First-principles data

[r2SCAN meta-GGA] TiOF in Pmn21: heat of formation = -3.37 eV/atom
[HSE06 hybrid DFT] MgCdS2 in P3m1, temperature: 300: κL,c (300 K, BTE, HSE06) = 4.53 W m⁻¹ K⁻¹